{"formula": "yttrium-doped wurtzite Al₀.₈₃Sc₀.₁₇N (12.5% of cation sites)", "case": "stress-free, single Al₃₄Sc₈Y₆N₄₈ special quasirandom structure, lowest-barrier path found without constraints for polarization reversal in 48 formula units", "xc": "HSE06 on r2SCAN+rVV10 geometries", "calculated band gap (at the transition state) [eV]": 3.99}